Computed values

r2SCAN predicts that Mn3FeAl4 (space group P4/mmm) (-1.5% biaxial strain in the (110) plane) (remark: doubtful: it relaxed to a cell whose proportions differ from the given one's by over 8%) has a min. optical phonon freq. at Γ (imag. as negative) of 119.9 1/cm.

PBEsol predicts that HgZn3S3Te (space group R3m) (+1.6% uniaxial strain along [1-100]) has a total energy per atom referenced to zero strain of 0.621 meV/atom and a longitudinal stress in uniaxial tension (+) or compression (−) of 0.914 GPa.